First-principles data

vitreous WO3, reaction W-O + HBr → W-Br + H-O of one molecule with one W-O bond, at one 1.69 Å bond picked as typical, with the attacked W bonded to 5 O, and the leaving O to 1 W, in the product / r2SCAN+rVV10 (remark: a learned potential made the glass; its cells are open ones, with large voids; the attacked bond doesn't fully break) / distance between the attacked W and the leaving O 1.86 angstrom / W···Br separation of the attacked centre and the guest molecule's Br 2.48 angstrom / distance of the transferred hydrogen atom from the molecule's bromine atom 3.33 angstrom / leaving O–transferred H separation 0.98 angstrom